Simulation summary

Er-substituted Pbca Hf₀.₅Zr₀.₅O₂ (antipolar orthorhombic), Er/(all cations) = 6.25%, compensating O vacancy site fraction = 1.56%, epitaxially strained to the (111) plane of the polar phase at -2% biaxial strain, in its own lowest-energy orientation, single Hf₁₅Zr₁₅Er₂O₆₃ SQS by r2SCAN+rVV10 => volume/cation 32.88 Å3, average in-plane stress (positive = tensile, negative = compressive) -8.0 GPa